Formula; Space group; Method; Screening parameter μ [Å⁻¹]
K4HgAs2; R-3m; a fit to the RPA's screening (on r2SCAN's bands); 1.04
K2TlCl3; Immm; a fit to the RPA's screening (on r2SCAN's bands); 1.21
potassium bisulfate; P1; a fit to the RPA's screening (on r2SCAN's bands); 1.44
SrCaHf2O6; R3; a fit to the RPA's screening (on r2SCAN's bands); 1.44
InAlSnCl6; Pna21; a fit to the RPA's screening (on r2SCAN's bands); 1.18
lithium metaphosphate; C2221; a fit to the RPA's screening (on r2SCAN's bands); 1.41
CsBiSiS4; P21/c; a fit to the RPA's screening (on r2SCAN's bands); 1.19
Fr3AlCl6; P42/m; a fit to the RPA's screening (on r2SCAN's bands); 1.27
strontiofluorite (strontium fluoride); -; a fit to the RPA's screening (on r2SCAN's bands); 1.46
NaBC; R3m; a fit to the RPA's screening (on r2SCAN's bands); 1.29
LiCd2AlS4; I-4; a fit to the RPA's screening (on r2SCAN's bands); 1.24
In2SiSe4; I222; a fit to the RPA's screening (on r2SCAN's bands); 1.15